{"formula": "cadmium metaarsenate (CdAs₂O₆)", "sg": "P-31m", "case": "for T = 600 K", "xc": "r²SCAN", "frequency ω at which the normalized cumulative κ_L reaches 50% [1/cm]": 100, "frequency ω at which the normalized cumulative κ_L reaches 90% [1/cm]": 393}
{"formula": "HgSrO₂", "sg": "R-3m", "case": "for T = 300 K", "xc": "r²SCAN", "frequency ω at which the normalized cumulative κ_L reaches 50% [1/cm]": 38, "frequency ω at which the normalized cumulative κ_L reaches 90% [1/cm]": 115}
{"formula": "YS2", "sg": "P21/c", "case": "at 600 K", "xc": "r²SCAN", "frequency ω at which the normalized cumulative κ_L reaches 50% [1/cm]": 67, "frequency ω at which the normalized cumulative κ_L reaches 90% [1/cm]": 168}
{"formula": "AgLaBaS₃", "sg": "Pnma", "case": "for T = 600 K", "xc": "r2SCAN+rVV10", "frequency ω at which the normalized cumulative κ_L reaches 50% [1/cm]": 44, "frequency ω at which the normalized cumulative κ_L reaches 90% [1/cm]": 117}
{"formula": "SrYAgTe3", "sg": "P21/m", "case": "at 300 K", "xc": "r2SCAN+rVV10", "frequency ω at which the normalized cumulative κ_L reaches 50% [1/cm]": 30, "frequency ω at which the normalized cumulative κ_L reaches 90% [1/cm]": 103}
{"formula": "InBiTeO₆", "sg": "P-31c", "case": "for T = 600 K", "xc": "r²SCAN", "frequency ω at which the normalized cumulative κ_L reaches 50% [1/cm]": 55, "frequency ω at which the normalized cumulative κ_L reaches 90% [1/cm]": 343}
{"formula": "BaY2F8", "sg": "C2/m", "case": "at 600 K", "xc": "r²SCAN", "frequency ω at which the normalized cumulative κ_L reaches 50% [1/cm]": 64, "frequency ω at which the normalized cumulative κ_L reaches 90% [1/cm]": 267}
{"formula": "NiGeTeO₆", "sg": "P-31c", "case": "for T = 600 K", "xc": "r2SCAN+U", "frequency ω at which the normalized cumulative κ_L reaches 50% [1/cm]": 82, "frequency ω at which the normalized cumulative κ_L reaches 90% [1/cm]": 257}
{"formula": "SnAg₂Te₂S", "sg": "Cmc2₁", "case": "for T = 300 K", "xc": "r2SCAN+rVV10", "frequency ω at which the normalized cumulative κ_L reaches 50% [1/cm]": 17, "frequency ω at which the normalized cumulative κ_L reaches 90% [1/cm]": 72}
{"formula": "gallium tantalate (GaTaO₄)", "sg": "C2/m", "case": "for T = 600 K", "xc": "r²SCAN", "frequency ω at which the normalized cumulative κ_L reaches 50% [1/cm]": 58, "frequency ω at which the normalized cumulative κ_L reaches 90% [1/cm]": 265}
{"formula": "sulvanite-type copper niobium selenide", "case": "for T = 600 K", "xc": "r²SCAN", "frequency ω at which the normalized cumulative κ_L reaches 50% [1/cm]": 29, "frequency ω at which the normalized cumulative κ_L reaches 90% [1/cm]": 69}
{"formula": "Sc₅AgSe₈", "sg": "F-43m", "case": "for T = 600 K", "xc": "r2SCAN+rVV10", "frequency ω at which the normalized cumulative κ_L reaches 50% [1/cm]": 28, "frequency ω at which the normalized cumulative κ_L reaches 90% [1/cm]": 106}
{"formula": "InGaAl2O6", "sg": "C2/c", "case": "at 600 K", "xc": "r²SCAN", "frequency ω at which the normalized cumulative κ_L reaches 50% [1/cm]": 67, "frequency ω at which the normalized cumulative κ_L reaches 90% [1/cm]": 343}
{"formula": "SrY2O4", "sg": "Cmcm", "case": "at 600 K", "xc": "r²SCAN", "frequency ω at which the normalized cumulative κ_L reaches 50% [1/cm]": 80, "frequency ω at which the normalized cumulative κ_L reaches 90% [1/cm]": 211}
{"formula": "Ni₃Mg₅O₈", "sg": "R-3m", "case": "for T = 300 K", "xc": "r2SCAN+U", "frequency ω at which the normalized cumulative κ_L reaches 50% [1/cm]": 100, "frequency ω at which the normalized cumulative κ_L reaches 90% [1/cm]": 321}
{"formula": "Ta₃GdO₉", "sg": "C2/m", "case": "for T = 600 K", "xc": "r²SCAN", "frequency ω at which the normalized cumulative κ_L reaches 50% [1/cm]": 65, "frequency ω at which the normalized cumulative κ_L reaches 90% [1/cm]": 392}
{"formula": "ScAgSrSe₃", "sg": "P2₁/m", "case": "for T = 300 K", "xc": "r²SCAN", "frequency ω at which the normalized cumulative κ_L reaches 50% [1/cm]": 30, "frequency ω at which the normalized cumulative κ_L reaches 90% [1/cm]": 145}
{"formula": "PtCuO₂", "sg": "Pmna", "case": "for T = 600 K", "xc": "r²SCAN", "frequency ω at which the normalized cumulative κ_L reaches 50% [1/cm]": 59, "frequency ω at which the normalized cumulative κ_L reaches 90% [1/cm]": 150}
{"formula": "In₄MnAgS₈", "sg": "R3m", "case": "for T = 600 K", "xc": "r²SCAN", "frequency ω at which the normalized cumulative κ_L reaches 50% [1/cm]": 28, "frequency ω at which the normalized cumulative κ_L reaches 90% [1/cm]": 102}
{"formula": "MnSrSbO₆", "sg": "P312", "case": "for T = 300 K", "xc": "r2SCAN+U", "frequency ω at which the normalized cumulative κ_L reaches 50% [1/cm]": 62, "frequency ω at which the normalized cumulative κ_L reaches 90% [1/cm]": 150}
{"formula": "ordered Ga₀.₂₅Al₀.₇₅Sb", "sg": "P-43m", "case": "for T = 600 K", "xc": "r2SCAN+rVV10", "frequency ω at which the normalized cumulative κ_L reaches 50% [1/cm]": 39, "frequency ω at which the normalized cumulative κ_L reaches 90% [1/cm]": 87}
{"formula": "barium hexafluoroantimonate (BaSb₂F₁₂)", "sg": "P-1", "case": "for T = 300 K", "xc": "r2SCAN+rVV10", "frequency ω at which the normalized cumulative κ_L reaches 50% [1/cm]": 44, "frequency ω at which the normalized cumulative κ_L reaches 90% [1/cm]": 266}
{"formula": "NbYN₂", "sg": "P6₃/mmc", "case": "for T = 300 K", "xc": "r²SCAN", "frequency ω at which the normalized cumulative κ_L reaches 50% [1/cm]": 169, "frequency ω at which the normalized cumulative κ_L reaches 90% [1/cm]": 215}
{"formula": "CrLa₂SbO₇", "sg": "Imma", "case": "for T = 300 K", "xc": "r2SCAN+U", "frequency ω at which the normalized cumulative κ_L reaches 50% [1/cm]": 60, "frequency ω at which the normalized cumulative κ_L reaches 90% [1/cm]": 201}
{"formula": "C15 NbCo2", "sg": "Fd-3m", "case": "at 300 K", "xc": "r²SCAN", "frequency ω at which the normalized cumulative κ_L reaches 50% [1/cm]": 119, "frequency ω at which the normalized cumulative κ_L reaches 90% [1/cm]": 218}
{"formula": "Pt₃Ca₂O₈", "sg": "R-3m", "case": "for T = 600 K", "xc": "r²SCAN", "frequency ω at which the normalized cumulative κ_L reaches 50% [1/cm]": 67, "frequency ω at which the normalized cumulative κ_L reaches 90% [1/cm]": 172}
{"formula": "Nd₂O₄", "sg": "C2/m", "case": "for T = 600 K", "xc": "r²SCAN", "frequency ω at which the normalized cumulative κ_L reaches 50% [1/cm]": 73, "frequency ω at which the normalized cumulative κ_L reaches 90% [1/cm]": 171}
{"formula": "CrSb₃P₆O₂₄", "sg": "R3", "case": "for T = 300 K", "xc": "r2SCAN+U", "frequency ω at which the normalized cumulative κ_L reaches 50% [1/cm]": 55, "frequency ω at which the normalized cumulative κ_L reaches 90% [1/cm]": 227}
{"formula": "Ir₄Si₅", "sg": "P2₁/m", "case": "for T = 300 K", "xc": "r²SCAN", "frequency ω at which the normalized cumulative κ_L reaches 50% [1/cm]": 61, "frequency ω at which the normalized cumulative κ_L reaches 90% [1/cm]": 131}
{"formula": "Nd2O2Se", "sg": "P-3m1", "case": "at 600 K", "xc": "r²SCAN", "frequency ω at which the normalized cumulative κ_L reaches 50% [1/cm]": 77, "frequency ω at which the normalized cumulative κ_L reaches 90% [1/cm]": 129}
{"formula": "V₂CoS₆", "sg": "C2/m", "case": "for T = 300 K", "xc": "r2SCAN+rVV10", "frequency ω at which the normalized cumulative κ_L reaches 50% [1/cm]": 71, "frequency ω at which the normalized cumulative κ_L reaches 90% [1/cm]": 191}
{"formula": "LaSi3N5", "sg": "P212121", "case": "at 600 K", "xc": "r²SCAN", "frequency ω at which the normalized cumulative κ_L reaches 50% [1/cm]": 64, "frequency ω at which the normalized cumulative κ_L reaches 90% [1/cm]": 402}